Simulation summary

## TaSiC2 [P63mc]
PW91 results
remark: doubtful: it includes the strain energy of another functional's geometry
formation energy: 0.04 eV/atom

## RhCo2 [C2/m]
LDA results
remark: doubtful: it includes the strain energy of another functional's geometry
formation energy: 0.15 eV/atom